Simulation summary

Within transition-state theory on rev-vdW-DF2//r²SCAN+rVV10, the reaction O-[C3H9Si]* + Hf(NMe2)4 → O-Hf(NMe2)3* + [C3H9Si]NMe2 (Hf(NMe2)4 = tetrakis(dimethylamido)hafnium) at a full inhibitor layer of (dimethylamino)trimethylsilane (bound by SiMe3(NMe2) + H* → SiC3H9* + C2H7N; 0.7 per nm²) on model SiOCH: methylated a-SiO₂, 2.8 Si-CH₃ nm⁻², 1.4 OH nm⁻² (1.45 nm² cell, gas at 10 Pa) (remark: not checked against measurements; an unconfirmed saddle; one patch of a glass that a learned potential made; the slab may have a lower form; with estimated vibrations) is found to have a log10 of the net turnover frequency in s⁻¹ at 150 °C, neglecting competing reactions of -15.9, a log10 of the net turnover frequency in s⁻¹ at 250 °C, neglecting competing reactions of -13.9 and a log10 of the net turnover frequency in s⁻¹ at 350 °C, neglecting competing reactions of -12.5.

MoO2Cl adsorbed on Mo/Si-terminated tetragonal MoSi2(110) was studied in RPBE//rev-vdW-DF2 (remark: the same calculation in rev-vdW-DF2 missed its lab check on binding energies), where its Gibbs adsorption energy within the harmonic approximation at 200 °C and 10 Pa equals -1.53 eV, its Gibbs adsorption energy within the harmonic approximation at 300 °C and 10 Pa equals -1.23 eV and its Gibbs adsorption energy within the harmonic approximation at 400 °C and 10 Pa equals -0.94 eV.

wurtzite GaN with Dy on 16.7% of the cation sites (stress-free, one quasi-random Ga40Dy8N48 cell) was studied in r²SCAN+rVV10, where its average Born effective charge of Ga perpendicular to the c axis equals 2.68 e, its Z*33(Ga), mean, with axis 3 along c equals 2.78 e, its average Born effective charge of Dy perpendicular to the c axis equals 3.11 e, its Z*33(Dy), mean, with axis 3 along c equals 3.42 e, its average Born effective charge of N perpendicular to the c axis equals -2.75 e and its Z*33(N), mean, with axis 3 along c equals -2.89 e.

Within RPBE//rev-vdW-DF2, the surface reaction SiHF_ads → SiF_ads + H_ads on CoSi(100), Co/Si termination is found to have a forward activation barrier from the adsorbed reactant of 0.21 eV.

A freestanding (0001) thin film (t = 0.72 nm) of TaN in P-6m2 (5 atomic layers, both faces Ta-terminated) was studied in PBEsol on rescaled r²SCAN geometries (remark: functionals differ widely on its moments), where its density of states at the Fermi level equals 0.542 states/(eV atom).

the surface reaction Ti(NH)Cl_ads → TiNCl_ads + H_ads on TiN(100), N/Ti termination was studied in harmonic transition-state theory on rev-vdW-DF2 (remark: this method missed its lab check on barriers; the barrier may be too low, as DFT didn't follow the whole path), where its log10 kf(200 °C) in s⁻¹ equals 3.3, its log10 kf(300 °C) in s⁻¹ equals 4.9, its log10 kf(400 °C) in s⁻¹ equals 6.1 and its log10 of the reverse rate coefficient in s⁻¹ per surface site at 300 °C, for unit coverages of the reacting species equals 12.9.

Within RPBE//rev-vdW-DF2, an overlayer of NH₂ species on the ScSi(010) slab terminated by both Sc and Si atoms (bulk axes c < a < b) (1.16 nm² cell) (remark: not checked against measurements; the surface itself rearranges; lies above a mixture of thinner and denser layers in rev-vdW-DF2) is found to have a ΔEf per adsorbate at 11.2 nm^-2 vs. NH₃(g) and H₂(g), mean of -0.23 eV.

Within PBEsol on r²SCAN+rVV10 geometries, a substrate-free ZrO₂ film with a thickness of 4 cation layers, cut parallel to the (011) plane of the polar Pca21 crystal (polar axis c, 1×2 cell, with 1 × (O²⁻ added on the positive face and O²⁻ taken off on the negative face) per 76 Å² cell, faces named by its polarization as cut) (remark: not checked against measurements; the film left that phase as it relaxed, and what it became depends on the search) is found to have a surface excess energy per unit area relative to the parent crystal, averaged over both sides of 1.310 J/m2, an energy above the bulk monoclinic (P21/c) polymorph of 825.7 meV per cation and a vacuum level (VL) offset of the +P face with respect to the −P face of 0.66 eV.

Within r2SCAN, an unsupported nanowire of diameter 0.49 nm with its axis along [0001], made of Ru in P6₃/mmc (6 atoms per repeat) (remark: not checked against measurements; magnetic here, unlike the bulk, perhaps spuriously) is found to have an excess energy with respect to bulk at 0 K of 2.236 eV atom⁻¹ and a (E − E_bulk)/A at 0 K (A the nominal surface area) of 3.26 J/m2.

the reaction CH3CH(CH3)NC(CH3)O* + O* → CH3C(CH3)NC(CH3)O* + OH* on Cu(111) was studied in optB88-vdW//rev-vdW-DF2 (remark: not checked against measurements), where its energy of reaction with all species adsorbed separately equals 0.36 eV.

Within HSE06-D3//r²SCAN+rVV10, AlCl₃ on hydroxylated rutile SnO₂(110) (4.7 terminal OH, 4.7 bridging OH per nm²) (coverage 0.78 per nm², intact) (remark: not checked against measurements; depends on the slab's thickness; counts from the monomer, though the vapour can be largely dimers; a bond of the surface opens) is found to have an E_slab+ads − E_slab − E_ads,free of -2.45 eV.

O vacancy near the amorphous HfO₂/amorphous In₂O₃ interface (0.0 Å into the amorphous HfO2 from interface 1, total charge +2, reaction: H in the O vacancy + H on a nearby anion → the vacancy + H2) was studied in r²SCAN + transition-state theory with a kT/h prefactor (remark: one path at one site in one model; an end point may not be fully relaxed; may include a change elsewhere in the stack; not checked against measurements), where its log10(k_reverse [s⁻¹]) at 125 °C, incl. ZPE equals 10.7 and its log10(k_reverse [s⁻¹]) at 400 °C, incl. ZPE equals 11.8.

Within binary-encounter-Bethe (BEB) theory on Hartree-Fock orbitals with an ωB97M-V threshold, gaseous V(vinyl)Cl3 (name: trichloro(vinyl)vanadium) (remark: not checked against measurements; its ionization threshold is unsure; Hartree-Fock's electronic state may differ from DFT's) is found to have a Maxwellian EII rate coefficient at kT_e = 2 eV of 2.9e-16 m³/s, a Maxwellian EII rate coefficient at kT_e = 3 eV of 2.7e-15 m³/s, a Maxwellian EII rate coefficient at kT_e = 5 eV of 1.9e-14 m³/s and a Maxwellian EII rate coefficient at kT_e = 10 eV of 1.1e-13 m³/s.

Within rev-vdW-DF2, solid Sc(C8H17N2)3 (C8H17N2 has SMILES CC[N-]C(C)=NC(C)(C)C) (molecular crystal, space group P21/c, 4 formula units per primitive cell, hypothetical packing copied from the Gd analogue) is found to have a mass density of 1.140 g cm⁻³ and a lattice constant along the unique axis of 19.150 Å.

Solute Na atoms in TaSi₂ in P6₂22 (rich limits set by the pure elements or spontaneous vacancies, ignoring other compounds) was studied in r2SCAN (remark: this method missed its lab check), where its Ta-rich equilibrium activation enthalpy of diffusion via V_Si, with its most stable site as the zero of energy equals 2.26 eV and its activation energy for Si-vacancy-mediated diffusion at equilibrium under Si-rich conditions, referenced to the most stable site equals 3.48 eV.

Within rev-vdW-DF2//PBE0-D3(BJ), the gas-phase reaction Ta(N(CH3)2)5 → TaH(N(CH3)2)4 + CH3NCH2 (remark: the same calculation in ωB97M-V missed its lab check on main-group barriers; the saddle lies below the separated products) is found to have an activation enthalpy at 298 K (one step) of 145.3 kJ mol⁻¹.

non-defect Ga-O bond near the interface of a-InGa₃Zn₂O₈ covered by a-HfO₂ (1.6 Å into the amorphous InGa3Zn2O8 from interface 2, total charge 0, reaction: among the atoms of Ga-O + H2, a step that breaks Ga-O, In-O, In-O, Hf-O, Hf-H and H-H and forms In-H, O-Hf and O-H) was studied in r²SCAN + harmonic transition-state theory (remark: one path at one site in one model; a more direct path may be much lower; the products have a lower arrangement; only H's modes are counted; no tunnelling; not checked against measurements), where its KIE (kH/kD) of the reverse reaction at 125 °C equals 2.2 and its KIE (kH/kD) of the reverse reaction at 400 °C equals 1.8.

The reaction N-H* + Si2H6 → N-SiH2(SiH3)* + H2 on a-Si₂N₂O surface with 1.7 NH₂ nm⁻², 3.4 OH nm⁻² and 3.4 NH nm⁻² (1.18 nm² cell) was studied in r²SCAN+rVV10 (remark: not checked against measurements; its edge-sharing tetrahedra may be unusually reactive; one patch of a glass that a learned potential made; the slab has a lower form), where its ΔEr for forming the adsorbed products from the non-interacting reactants equals -0.43 eV and its overall reaction energy, separated reactants to separated products equals -0.44 eV.

Within rev-vdW-DF2, the band of the rock of CH3 bonded to Si (the highest in wavenumber of 3 such; 3 modes per cell) at the reacting site after the step O-H* + SiMe3(NMe2) → O-SiMe3* + HNMe2 on hydroxylated (0001)-oriented wurtzite ZnO surface with 5.6 × 10¹⁴ bridging OH/cm² (1.1 nm² cell) (remark: such values missed their lab check in r2SCAN+rVV10; the slab has an unscreened polarization field; the product may have lower forms) is found to have a harmonic band position averaged over modes with intensities as weights of 817 cm⁻¹.

Within rev-vdW-DF2, MoCl5 adsorbed on bare RuAl(110) (coverage 1.00 per nm², intact) (remark: at best metastable, as a reacted form is lower in r2SCAN+rVV10) is found to have a closest bonding distance of adsorbate Mo to surface Al of 2.56 Å.

Within r2SCAN, an O atom (bonded to 2 In, 1 Ga and 1 Zn; 2.46 Å from the defect) at an O vacancy (charge +2; the missing O was bonded to 2 In and 2 Zn; nearest metals In at 2.4 Å, Zn at 2.4 Å, In at 2.4 Å, Zn at 2.5 Å and Zn at 3.2 Å) in a-InGaZnO₄ model prepared by cooling at 270 K/ps (remark: such values missed their lab check; a learned potential made the glass; the sign means little, as η is near 1) is found to have a ¹⁷O C_Q of -1.32 MHz and a η (EFG) of 0.93.

a substrate-free ultrathin film of anatase-type TiO₂ (parent space group I41/amd, (112) orientation, 6 cation layers) (with 4 H2O taken up on each face per 29 Å² cell) was studied in r²SCAN+rVV10 (remark: the same calculation in HSE06 missed its lab check; some molecules are loosely bound and turn easily; sensitive to the arrangement of H; the k-mesh can miss a band edge), where its bulk-referenced ionization potential (average of the two surfaces) equals 7.27 eV.

the gas-phase reaction TaCl4(OEt) → TaCl4 + OEt was studied in ωB97M-V//PBE0-D3(BJ) (remark: not checked against measurements; unsure, as CCSD(T) disagrees), where its bond dissociation enthalpy at 298 K equals 379.0 kJ mol⁻¹, its reaction Gibbs free energy at 298 K and 1 bar equals 324 kJ mol⁻¹, its reaction Gibbs free energy at 500 K and 1 bar equals 285 kJ mol⁻¹ and its reaction Gibbs free energy at 700 K and 1 bar equals 246 kJ mol⁻¹.

Within ωB97M(2)//PBE0-D3(BJ), the gas-phase reaction AlEt2Cl + H2O → AlEtCl(OH) + C2H6 (remark: not checked against measurements; the reactants first form a complex; the barrier from the reactants' complex may be much higher) is found to have a Δ‡H (one step, 298 K, from separated reactants) of -10.1 kJ mol⁻¹.